Computed values

Formula & Case & Theory & Average Zr–O bond distance for coordinated phosphoryl groups [Å] & Average Zr–O distance to the hydroxo ligands [Å] & Average Zr–O distance to the coordinated water molecules [Å] & Number of H-bonds donated to outer-shell waters & Number of HOH···solute hydrogen bonds from the outer waters \\
\hline
aqueous [Zr(HPO4)(OH)2(H2O)3] & pentagonal bipyramidal, singlet, ligand bound by 2 phosphoryl O, protonated at phosphoryl O; ligand, in any protonation state: phosphate & B3LYP-D4/C-PCM with 12 explicit outer waters & 2.204 & 2.044 & 2.286 & 7 & 8 \\